Computed values

| crystal | space group | case | method | cell spin magnetic moment [Bohr magnetons] | highest spin moment of any atom [Bohr magnetons] |
|---|---|---|---|---|---|
| RbAgZnSe2 | C2/m | Ni substituting for Ag, 1 in 6 | r²SCAN+rVV10 | 1 | 0.893 |